Calculations on CoNiP [No. 129] with DFT (r2SCAN) (remark: without LO-TO splitting) yield a top zone-centre optical mode of 508 cm-1.

Calculations on VMnCoGe [P4mm] with MACE-MPA-0 (machine-learned potential) (remark: without LO-TO splitting) yield a top zone-centre optical mode of 317 cm-1.

With MACE-MPA-0 (machine-learned potential), we obtain for KLaSn2O6 [No. 121] (remark: without LO-TO splitting) a top zone-centre optical mode of 697 cm-1.

With DFT (PBEsol), we obtain for Ca3In2O6 [No. 139] (remark: without LO-TO splitting) a top zone-centre optical mode of 679 cm-1.

Calculations on Ni5CuAl4 [No. 123] with hybrid DFT (HSE06) (remark: without LO-TO splitting) yield a top zone-centre optical mode of 363 cm-1.

With MACE-MPA-0 (machine-learned potential), we obtain for V6RhPd [No. 200] (remark: without LO-TO splitting) a top zone-centre optical mode of 197 cm-1.

With SevenNet-0 (machine-learned potential), we obtain for rock-salt neptunium monosulfide (+0.8% biaxial strain in the (001) plane) (remark: without LO-TO splitting) a top zone-centre optical mode of 210 cm-1.

With PET-OMat-S (machine-learned potential), we obtain for Fe2Co3Al [No. 12] (remark: without LO-TO splitting) a top zone-centre optical mode of 364 cm-1.